Task: estimate the HSE06+D3(BJ) result for C₁₃H₉NSe in P2₁2₁2₁, orthorhombic (at 1 GPa).
Answer: calculated smallest direct gap 3.160 eV

Q: What does mBEEF give for Ge5SSe3Te in I4mm (remark: doubtful: it includes the strain energy of another functional's geometry)?
A: The formation energy is -0.05 eV/atom.